Formula & Symmetry & Theory & Spectral width of the hyperbolic region [eV] & CIE 1976 a,b chroma & L* & a* (redness/greenness) & CIELAB b* & Smallest principal plasma frequency ħω_p [eV] \\
\hline
BSe$_3$Y$_4$ & Cmmm & DFT (r2SCAN) & 0.00 & 11 & 57 & 10 & 5 & 3.24 \\
Sr-Ca-Pd compound SrCaPd & P2$_1$/c & DFT (r2SCAN) & 0.00 & 18 & 79 & 1 & 18 & 2.45 \\